Computed values

amorphous InGaZnO4 of low density (5.53 g/cm³), Zn atom (bonded to 4 O; 3.21 Å from the defect) at an O vacancy holding two H (charge +2; as one H on metal and a hydroxyl; the missing O was bonded to 1 In, 1 Ga and 1 Zn; nearest metals Zn at 1.9 Å, In at 2.1 Å, Ga at 2.7 Å, Zn at 3.4 Å and Zn at 3.4 Å); r2SCAN (remark: not checked against measurements; a learned potential made the glass; without the cell's charged background, about 0.2 eV higher per unit of positive charge; with the core hole its sign may differ); initial-state Zn 1s binding-energy shift (relative to its element's mean in the defect-free film) 0.26 eV; initial-state Zn 1s binding-energy shift (relative to the same atom without the defect) 0.13 eV